First-principles data

Within AM05, Pd3TiSi8 (Pm-3m) (keeping the NiPd3Si8 lattice) is found to have a D(E) averaged from about 0.4 eV below to about 0.4 eV above EF of 0.408 states/eV per atom.
Ge3Si5C8 (P3m1) was studied in r²SCAN (remark: without LO-TO splitting), where its highest Γ-point phonon frequency equals 931 cm-1.